DFT results

| Compound | System | Method | Remark | log10(θ) at adsorption-desorption equilibrium for the intact molecule, 250 °C, reactions ignored |
|---|---|---|---|---|
| non-crystalline SiO2 with 4.1 surface OH groups per square nanometer | HfCl4 adsorbed on a full inhibitor layer of CF3COOH (bound by CF3COOH + OH* → C2O2F3* + H2O; 3.4 per nm²), less one molecule per cell,, 1.45 nm² cell, gas at 10 Pa | transition-state theory on r²SCAN+rVV10 | not checked against measurements; one patch of a glass that a learned potential made; the slab has a lower form; with estimated vibrations | -4.4 |